Computed values

PBE+D3(BJ) predicts that Al3GaC2O2 (Pm) has an excess enthalpy over a mechanical mixture of R3m Ga2CO and R3m Al2CO of -19.74 meV per atom.
revPBE+D3 gives GaAlCO (Pm, no. 6) (remark: doubtful: it includes the strain energy of another functional's geometry) an excess enthalpy over a mechanical mixture of R3m Ga2CO and R3m Al2CO of -7.212 meV per atom.